tetragonal AgInTe$_{2}$ (silver indium ditelluride) [I-42d], NM calculation | r²SCAN+rVV10 | crystal density 5.93 g/cm³ | E$_{coh}$ 3.03 eV atom⁻¹ [measured: AgInTe2 (I-42d): cohesive energy 2.68 eV per atom (mass spectrometry); AgInTe2 (chalcopyrite, I-42d): density 6.12 g/cm³ (X-ray)]